Calculated properties

When scheelite ZrGeO4 (+0.75% biaxial strain in the (001) plane) is calculated with r²SCAN, the E_strain is 1.732 meV per atom and the average in-plane normal stress (+ tensile, − compressive) is 3.503 GPa.
When SnNb2O6 (space group C2/c) (-4.5% biaxial strain in the (001) plane) is calculated with CHGNet 0.3.0 (machine-learned potential), the E_strain is 22.48 meV per atom and the average in-plane normal stress (+ tensile, − compressive) is -6.138 GPa.
We ran PET-OMat-S (machine-learned potential) on NiCoLaP2 (space group #119) (+2% biaxial strain in the (001) plane, other dimensions held) and found that its E_strain is 10.18 meV per atom and its average in-plane normal stress (+ tensile, − compressive) is 4.817 GPa.
We ran r²SCAN+D3(BJ) on 3R-MoSe2 (space group R3m) (+2.4% biaxial strain in the (0001) plane, other dimensions held) and found that its E_strain is 15.75 meV per atom and its average in-plane normal stress (+ tensile, − compressive) is 5.096 GPa.